Simulation summary

formula & space group & system & method & work function φ [eV] \\
\hline
Ti$_4$N$_5$(100) & I4/m & 13.2 Å thin film & BEEF-vdW & 3.72 \\
Al$_2$Ga$_2$Mg(100) & I4/mmm & 10.3 Å thin film & HISS & 4.39 \\